DFT results

With r2SCAN, we obtain for W at the Σ7 (321)[-111] symmetric tilt grain boundary in bcc Mo (substituting on the most open Mo site, one solute atom per 0.93 nm²) (remark: this method missed its lab check) a segregation energy from substitutional solution in bulk molybdenum (negative when the solute is bound) of 0.10 eV.